{"compound": "Pca2_1 ZrO2 (101) slab in vacuum (8 cation layers)", "system": "polar axis along c, under -3% biaxial strain, clean surfaces labeled by the as-cut polarization", "method": "one-shot HSE06 on r2SCAN+rVV10 orbitals and geometries", "remark": "not checked against measurements; the film left that phase as it relaxed, and what it became depends on the search", "excess energy per surface area (mean of both faces, relative to the equally strained crystal) [J/m²]": 1.568, "energy relative to the bulk monoclinic (P21/c) phase without strain [meV per cation]": 561.2}
{"compound": "Pca2_1 HfO2 (111) slab in vacuum (5 cation layers)", "system": "polar c axis, 4 O replaced with F (2 F per O) on each face of a 45 Å² surface cell", "method": "r2SCAN on r2SCAN+rVV10 geometries", "remark": "not checked against measurements; includes the effect of the field from its faces' net charge", "excess energy per surface area (mean of both faces, relative to the crystal and free HF and H2O at 0 K) [J/m²]": -1.066, "energy relative to the bulk monoclinic (P21/c) phase and free HF and H2O at 0 K [meV per cation]": -237.2, "energy change from the bare film (per O replaced by 2 F, taking up HF and giving off H2O, negative if favorable) [eV]": -1.800}
{"compound": "a free-standing (112) film of 8 cation layers cut from tetragonal (P42/nmc) Hf0.5Zr0.5O2", "system": "indexed on a 3.6 × 3.6 × 5.2 Å cell, Hf and Zr in alternate planes, at -3% biaxial strain, bare", "method": "r2SCAN+rVV10", "remark": "not checked against measurements; the film left that phase as it relaxed, and what it became depends on the search", "excess energy per surface area (mean of both faces, relative to the equally strained crystal) [J/m²]": 1.802, "energy relative to the bulk monoclinic (P21/c) phase without strain [meV per cation]": 644.1, "magnitude of the difference between its faces' vacuum levels [eV]": 0.00}